DFT results

We ran DFT (r2SCAN) on VCa₂O₄ (111) (space group Pbam) and found that its specific surface energy is 0.75 J/m2. When the (001) surface of Fe13Pt3 (space group Amm2) is calculated with DFT (r2SCAN), the specific surface energy is 2.21 J/m2.